Computed values

With r2SCAN, we obtain for luzonite Cu3AsS4 (external pressure of 6 GPa) a change in cell volume of -6.112 %.

With r2SCAN, we obtain for rhombohedral B2Al5P7 (R3m) (external pressure of 6 GPa) a change in cell volume of -5.320 %.

With r2SCAN, we obtain for trigonal V2HfSiC4 (P3m1) (external pressure of 16 GPa) a change in cell volume of -7.496 %.

With r2SCAN, we obtain for rhombohedral Nb5CN4 (R-3m) (external pressure of 10 GPa) a change in cell volume of -2.969 %.

With PBEsol, we obtain for tetragonal AlTi2SmN (P4/mmm) (external pressure of 1.5 GPa) a change in cell volume of -1.219 %.

With r2SCAN, we obtain for tetragonal Cu8Ge (I4/mmm) (external pressure of 20 GPa) a change in cell volume of -9.608 %.

With r2SCAN+D3(BJ), we obtain for CTe2 (P42/mnm) (at 2 GPa) a change in cell volume of -15.43 %.

Calculations on rhombohedral Ga5In2P5Sb2 (R3m) (external pressure of 1.5 GPa) with r2SCAN yield a change in cell volume of -2.086 %.

With r2SCAN, we obtain for InGa3N2As2 (R3m) (at 4 GPa) (remark: doubtful: the cell's symmetry or starting geometry may have kept it from a lower structure) a change in cell volume of -3.976 %.

With r2SCAN, we obtain for rhombohedral Zr6HfN7 (R-3m) (external pressure of 3 GPa) a change in cell volume of -1.100 %.

Calculations on rhombohedral SbInPAs (R3m) (external pressure of 1 GPa) with r2SCAN+rVV10 yield a change in cell volume of -3.594 %.

With HSE06, we obtain for rhombohedral AlGa6P6As (R3m) (external pressure of 2 GPa) a change in cell volume of -2.104 %.

Calculations on rhombohedral Al2W5C3 (R-3m) (external pressure of 15 GPa) with r2SCAN yield a change in cell volume of -5.284 %.

With HSE06+D3, we obtain for trigonal SnHf2S4Se2 (P3m1) (external pressure of 0.5 GPa) a change in cell volume of -2.306 %.

With r2SCAN, we obtain for trigonal RuTiBaO6 (P-31m) (external pressure of 3 GPa) a change in cell volume of -4.400 %.

With r2SCAN, we obtain for rhombohedral ScGe3O6H3 (R3m) (external pressure of 1.5 GPa) a change in cell volume of -6.411 %.

Calculations on rhombohedral Sn3Bi2Sb6 (R3m) (external pressure of 0.5 GPa) with r2SCAN yield a change in cell volume of -1.220 %.

Calculations on trigonal Al5NiAgRh (P3m1) (external pressure of 6 GPa) with r2SCAN yield a change in cell volume of -4.107 %.

With HSE06, we obtain for rhombohedral Ti2Hf3Pb5O15 (R3m) (external pressure of 15 GPa) a change in cell volume of -8.094 %.

With r2SCAN+D3(BJ), we obtain for tetragonal C4H8I4Sn (P-421c) (external pressure of 1.5 GPa) a change in cell volume of -9.500 %.

With PBEsol, we obtain for trigonal Pt3WTi2 (P3m1) (external pressure of 9 GPa) a change in cell volume of -3.559 %.

Calculations on rhombohedral SnSi8C (R3m) (external pressure of 6 GPa) with r2SCAN yield a change in cell volume of -5.733 %.

With r2SCAN, we obtain for tetragonal Ag3Ba2YO6 (P4/mmm) (external pressure of 8 GPa) a change in cell volume of -7.269 %.

Calculations on triclinic C18H16N4O2 (P-1) (external pressure of 2 GPa) with r2SCAN+D3(BJ) yield a change in cell volume of -10.40 %.

With r2SCAN, we obtain for trigonal TiZr3As4 (P3m1) (external pressure of 2.5 GPa) a change in cell volume of -1.915 %.

With r2SCAN, we obtain for CaAuGa6 (P4/mmm) (at 20 GPa) a change in cell volume of -17.67 %.

With r2SCAN, we obtain for tetragonal Ga2Au2Sr (P4/nmm) (external pressure of 2 GPa) a change in cell volume of -2.371 %.

With r2SCAN, we obtain for tetragonal GaIn5Te8 (I-4) (external pressure of 2 GPa) a change in cell volume of -6.336 %.

Calculations on Ag4In3 (I4/mmm) (at 10 GPa) with r2SCAN yield a change in cell volume of -9.771 %.

With r2SCAN, we obtain for tetragonal Ni3La4O8 (I4/mmm) (external pressure of 2 GPa) a change in cell volume of -1.307 %.

Calculations on reidite (ZrSiO4) (external pressure of 16 GPa) with HSE06 yield a change in cell volume of -5.494 %.

Calculations on Fe4CoNi15 (P4/mmm) (at 6 GPa) with r2SCAN yield a change in cell volume of -2.680 %.